Simulation summary

PBE gives a sheet of Mg2SiSe6S a formation energy of -0.52 eV per atom. rev-vdW-DF2 gives a free-standing 2D crystal of BO2N (+0.5% uniaxial strain in its plane, at right angles to a shortest lattice vector) a calculated band gap of 0.39 eV. HSE06@PBE gives KLaSiS4 in No. 11 a calculated smallest direct gap of 3.845 eV. PBE predicts that Co3O4 in Fd-3m (+0.75% uniaxial strain along [001]) (remark: doubtful) has a density of 6.165 g/cm³, a mean distance to the nearest neighbour of 1.893 Å, a shortest distance from Co to its first shell of neighbours of 1.877 Å, a longest distance from Co to its first shell of neighbours of 1.935 Å and a mean transverse strain of -0.347 %. Experimentally, unstrained Co3O4 (spinel, Fd-3m) has a density of 6.11 g/cm³ (X-ray density). MACE-MPA-0 (machine-learned potential) gives MnPtNi in No. 156 (remark: not the ground state; without LO-TO splitting) a highest zone-center phonon of 248 cm⁻¹. rigid-ion Morse (force field) predicts that SnSiGeO6 in No. 3 has a volume of 18.0 Å³ per atom. PET-OMat-S+D3(BJ) (machine-learned potential) predicts that MoSTe in No. 160 (+1% uniaxial strain along [1-100]) has an energy relative to the unstrained cell of 0.914 meV/atom and a uniaxial stress, positive in tension of 1.720 GPa. r2SCAN predicts that 4H-ZnS (+1.5% biaxial strain in the (0001) plane) has a hole mass (harmonic mean over directions) of 0.446 m_e. Experiment gives unstrained ZnS (phase not stated) a hole mass of 0.58 m_e (300 K, zincblende and wurtzite not distinguished).